{"compound": "DyNiSb", "space_group": "F-43m", "method": "r²SCAN", "highest longitudinal piezoelectric constant e [C m⁻²]": 0.40, "longitudinal d_max [pC/N]": 3.8, "max. shear d coefficient [pC/N]": 6.6, "magnitude of the hydrostatic piezoelectric coefficient dh [pC/N]": 0.0, "maximum longitudinal piezoelectric voltage coefficient g33* [mV m/N]": 21.3, "maximum piezoelectric coupling k² for the thickness mode [%]": 0.5}
{"compound": "CoSi3P3", "space_group": "P2_1", "method": "r²SCAN", "highest longitudinal piezoelectric constant e [C m⁻²]": 0.04, "longitudinal d_max [pC/N]": 0.3, "max. shear d coefficient [pC/N]": 0.9, "magnitude of the hydrostatic piezoelectric coefficient dh [pC/N]": 0.1, "maximum longitudinal piezoelectric voltage coefficient g33* [mV m/N]": 1.7, "maximum piezoelectric coupling k² for the thickness mode [%]": 0.0}